Simulation summary

At the DFT-r2SCAN level, Sc8As3SeS4 (R-3m) shows a states at the Fermi level per eV per atom of its element (Sc 3d) of 0.75, a states at the Fermi level per eV per atom of its element (As 4s) of 0.003, a states at the Fermi level per eV per atom of its element (As 4p) of 0.081, a states at the Fermi level per eV per atom of its element (Se 4p) of 0.090 and a states at the Fermi level per eV per atom of its element (S 3p) of 0.052.
According to DFT-r2SCAN, Ba2Pt2Zn (Fdd2) has a quadrupole coupling size (Zn) of 21.0 MHz and a highest NQR line (Zn) of 6.29 MHz.
At the DFT-r2SCAN level, V2MnRh (P4/mmm) shows a width of hyperbolic range of 0.00 eV and a mean interband ε2 from 800 to 2500 nm of 42.
According to DFT-r2SCAN, Cu2GeO3 (Imm2) has an absorption of a small sphere in water (400 to 700 nm) of 5.6 μm²/μm³ and an absorption of a small sphere in water (700 to 1350 nm) of 2.3 μm²/μm³.